Simulation summary

Compound; Symmetry; Functional; ρ_acoustic/ρ_total for holes, to the nearest 5% [%]; Hole transport lifetime τ_tr [fs]; Hole mobility μ_h along the tetragonal, trigonal or hexagonal c axis [cm² V⁻¹ s⁻¹]; Full-matrix-element hole mobility along the axis where it is largest [cm² V⁻¹ s⁻¹]; Thermopower magnitude at a hole density of 10¹⁸ cm⁻³ from the same model [μV K⁻¹]; Hole density-of-states effective mass (HSE06 bands) [m₀]
MgBeTe2 (magnesium beryllium telluride); #122; PBEsol, with HSE06's band energies; 5; 38; 120; 120; 420; 0.67